Calculated properties

When a (121)-oriented ScAu₄ surface [#87] is calculated with r2SCAN meta-GGA, the work function is 4.66 eV.
When a (112̄6)-oriented Ti₉O₂N₄ surface [#165] is calculated with r2SCAN meta-GGA, the work function is 3.06 eV.